ZnGaInO4 (space group No. 10), substitutional selenium impurity at the oxygen site, Ga and Zn ordered in rows, charge +3, spin 1/2, on the O site with 1 Ga and 3 In at a mean 2.15 Å, about C1 symmetry, nucleus: Se with 1 O at 1.84 Å, 2 In at 2.50 to 2.89 Å and 1 Ga at 2.63 Å, part of the defect and with the most spin; PBEsol on HSE06 geometries (remark: this charge is never the stable one; the isotropic part lacks core polarization; in a test radical the isotropic part was over 25% off the all-electron value); A_iso(⁷⁷Se) 696 MHz; b(⁷⁷Se) in A∥ = a + 2b 225 MHz
hydroxylated α-phase Al2O3(0001) with 15.3 bridging OH per nm², after adsorbing 4.4 HCl per nm², reaction HCl(g) → HCl(surface, split or whole), 1.37 nm² cell; HSE06//r²SCAN+rVV10 (remark: not checked against measurements); mean ΔE_rxn from zero up to this coverage -0.47 eV; interval-averaged reaction energy (coverage from 2.9/nm² to the current coverage) -0.32 eV